Q: What does HSE06+D3(BJ) give for Ti2SnSSe5 [P3m1]?
A: The calculated electronic band gap is 0.21 eV.

Task: estimate the DFT (LDA) result for B3As2Bi [P3m1].
Answer: calculated electronic band gap 0.24 eV